Calculated properties

crystal; space group; system; theory; surface energy [J/m2]
PdPtGe; P3m1; (11-20) surface, 6.1 Å film; DFT-r2SCAN; 1.42
NbRhO4(001) surface; P2/c; 5.1 Å thick; r2SCAN+D3(BJ); 1.65